aluminum nitride (AlN), Ti_Al-Be_Al, charge -1, spin 1/2, about Cs symmetry, nucleus: Be with 4 N at 1.81 to 1.88 Å, part of the defect, 2.86 Å from the atom with the most spin / PBEsol on HSE06 geometries / A_iso(⁹Be): 0.32 MHz / ⁹Be anisotropic hyperfine parameter b (A∥ = a + 2b): -0.40 MHz / quadrupole interaction constant eQV_zz/h for ⁹Be: -0.27 MHz / net spin within the atom's Voronoi cell: 0.004 electrons
gallium(III) nitride (GaN), Be_i-Fe_Ga, charge +2, spin 5/2, about Cs symmetry, nucleus: Be with 3 N at 1.66 to 1.67 Å and 6 Ga at 2.26 to 2.61 Å, part of the defect, 3.75 Å from the atom with the most spin / PBEsol on HSE06 geometries / A_iso(⁹Be): -1.30 MHz / ⁹Be anisotropic hyperfine parameter b (A∥ = a + 2b): -0.27 MHz / quadrupole interaction constant eQV_zz/h for ⁹Be: 1.68 MHz / net spin within the atom's Voronoi cell: 0.021 electrons